First-principles data

[PBE+D3] ZnGeO3 (R32) (remark: doubtful: it includes the strain energy of another functional's geometry): ΔEf = -1.5 eV per atom
[PBE] Na2Ta2S5O (I4/mmm) (remark: doubtful: it includes the strain energy of another functional's geometry): ΔEf = -1.1 eV per atom
[LDA] InGaSe2 (P63mc): ΔEf = -0.5 eV per atom
[r2SCAN] CoSn2 (I4/mcm): ΔEf = 0.1 eV per atom